Computed values

formula  functional  remark  formation energy ΔE_f with respect to gaseous SiH4 and H2 [eV]
Si2/Ru(10-15) adsorption system  r²SCAN+rVV10//rev-vdW-DF2  the same calculation in rev-vdW-DF2 missed its lab check; an adsorbate's atoms are at most weakly bonded to each other  -4.58